First-principles data

At the HSE06 hybrid DFT level, KAsP2S6 (P2_1) shows a calculated direct band gap of 3.17 eV and a calculated band-gap energy (incl. SOC) of 3.17 eV.

At the r2SCAN meta-GGA level, ScHf2Ga2 (P4/mbm) (remark: metallic, and in good metals electrons carry most of the heat) shows a ratio of bulk modulus to shear modulus of 1.56, a P-wave velocity VP of 4.80 km/s, a vt of 2.82 km/s, a mean sound speed of 3.13 km/s, a characteristic Debye temperature Θ of 346 K and a κph,min of 0.80 W m⁻¹ K⁻¹.

At the r2SCAN meta-GGA level, LiSi2BO6 (P2_1) shows a density-of-states mass of conduction electrons of 0.56 m₀, an electron effective density of states (Nc) at 300 K of 1e+19 per cm³, a splitting between the lowest and second-lowest conduction bands of 0.65 eV, an effective hole mass of 25 m₀, a hole DOS mass mdh of 15 m₀ and a 300 K effective density of valence-band states NV of 1.4e+21 per cm³.

According to r2SCAN meta-GGA, Ca3NiGe3 (C2/m) has an average atomic basin volume of calcium from Bader analysis of 14.4 Å^3, an average atomic basin volume of nickel from Bader analysis of 18.6 Å^3 and an average atomic basin volume of germanium from Bader analysis of 30.0 Å^3.

According to r2SCAN meta-GGA, Ta4AlC2P (P-6m2) has an average volume per atom of 13.9 Å^3/atom.

At the r2SCAN meta-GGA level, Ca2PtCu3Sn4 (P-4m2) shows an ε″ (interband, 3 eV) of 10 and an ε″ (interband, 5 eV) of 6.6.

At the r²SCAN+rVV10 shifted to the HSE06 gap level, InNF (C2/m) shows a RI (λ = 589 nm, ⊥ ab plane) of 1.86, an index of refraction along a at a wavelength of 589 nm of 2.32 and a refractive index along the b axis at 589 nm of 2.34.

At the r2SCAN meta-GGA level, Zn8As5P (F-43m) shows an ε″ (interband, 0.5 eV) of 0.53, an ε″ (interband, 0.75 eV) of 7.1, an ε″ (interband, 1 eV) of 22, an ε″ (interband, 1.25 eV) of 20, an ε″ (interband, 1.5 eV) of 8.6 and an ε″ (interband, 2 eV) of 5.4.

At the r2SCAN meta-GGA level, LiNiPaSe3 (P2_1/m) shows an E_hull of 28 meV per atom, an E_coh of 4.60 eV atom⁻¹, a density of 7.05 g/cm^3 and a formation energy per atom including spin-orbit coupling of -1.249 eV atom⁻¹.

At the r2SCAN meta-GGA level, Eu3Os4Ge13 (Pm-3n) shows a Fermi-level density of states g(EF) in the presence of SOC of 0.56 per eV per atom.

According to r²SCAN+U, MgW4O12 (P1) has an average atomic basin volume of magnesium from Bader analysis of 4.9 Å^3, an average atomic basin volume of tungsten from Bader analysis of 9.2 Å^3 and an average atomic basin volume of oxygen from Bader analysis of 13.7 Å^3.

According to r2SCAN meta-GGA, Ti2VAl (Fm-3m) has an average volume per atom of 16.0 Å^3/atom.